HfCoH2 in Cmcm; DFT-r2SCAN; average volume per atom 9.3 Å³ per atom